Computed values

Q: What does r²SCAN on r²SCAN+rVV10 geometries give for an N atom (in a molecule with no bond to the surface; bonded to H and 3 C; donating an H bond to O) of intact adsorbed NMe3 on (111)-oriented TiN with O on every N site of the next growth layer and H attached to one of every three such O atoms (coverage 1.08 per nm²) (remark: an idealized termination)?
A: The Bader charge of N (ground state) is -1.17 e.